Formula, System, Functional, Remark, Result
a-In–Ga–Zn–O with cation ratio In:Ga:Zn = 10:1:1, O atom (of those within 4 Å) whose 1s level changes most at an O vacancy (charge 0), r2SCAN with half a core hole, such values missed their lab check; a learned potential made the glass; some sites may ionize in a larger cell; some sites aren't minima in HSE06; some sites include a lasting rearrangement of the glass, "SD (1σ) of the shift in O K-edge XANES centroid energy over 26 sites 0.26 eV; O K-edge absorption centroid shift relative to the same atom without the defect, averaged over the 4 sites coordinated by 2 In and 1 Ga -0.05 eV; O K-edge XAS centroid shift versus the same atom in the defect-free cell, averaged over 6 sites with 3 In neighbours -0.16 eV; O K-edge XAS centroid shift versus the same atom in the defect-free cell, averaged over 8 sites with 4 In neighbours -0.32 eV"
a-In–Ga–Zn–O with cation ratio In:Ga:Zn = 2:1:2, O atom (of those within 4 Å) whose 1s level changes most at an O vacancy (charge +2), LAK with a full core hole on r2SCAN geometries, such values missed their lab check; a learned potential made the glass; some sites include a lasting rearrangement of the glass, "SD (1σ) of the shift in O K-edge XANES centroid energy over 31 sites 0.26 eV; O K-edge absorption centroid shift relative to the same atom without the defect, averaged over the 3 sites coordinated by 2 In and 1 Ga 0.03 eV; mean change in the first moment of the O K-edge absorption spectrum of each atom on introducing the defect, over the 5 O atoms bonded to 2 In, 1 Ga and 1 Zn -0.25 eV; O K-edge absorption centroid shift relative to the same atom without the defect, averaged over the 3 sites coordinated by 2 In and 2 Zn -0.24 eV; O K-edge absorption centroid shift relative to the same atom without the defect, averaged over the 3 sites coordinated by 3 In and 1 Zn -0.16 eV; mean change in the first moment of the O K-edge absorption spectrum of each atom on introducing the defect, over the 4 O atoms bonded to 1 In, 1 Ga and 1 Zn 0.12 eV"
amorphous InGaO_x (In/Ga = 2/1), O atom (of those within 4 Å) whose 1s level changes most at an O vacancy (charge 0), LAK with a full core hole on r2SCAN geometries, such values missed their lab check; a learned potential made the glass; some sites may ionize in a larger cell; some sites aren't minima in HSE06; some sites include a lasting rearrangement of the glass, "SD (1σ) of the shift in O K-edge XANES centroid energy over 29 sites 0.16 eV; O K-edge absorption centroid shift relative to the same atom without the defect, averaged over the 4 sites coordinated by 2 In and 1 Ga -0.01 eV; O K-edge absorption centroid shift relative to the same atom without the defect, averaged over the 6 sites coordinated by 2 In and 2 Ga -0.08 eV; O K-edge absorption centroid shift relative to the same atom without the defect, averaged over the 8 sites coordinated by 3 In and 1 Ga -0.08 eV; O K-edge XAS centroid shift versus the same atom in the defect-free cell, averaged over 3 sites with 4 In neighbours -0.14 eV; O K-edge absorption centroid shift relative to the same atom without the defect, averaged over the 5 sites coordinated by 1 In and 2 Ga -0.15 eV"